Computed values

Calculations on In substituting for Al in a sheet of AlAsSiS (1 in 12) with DFT-HSE06 yield a theoretical widest gap near the Fermi level of 2.524 eV and a theoretical gap between filled and empty levels of 2.524 eV.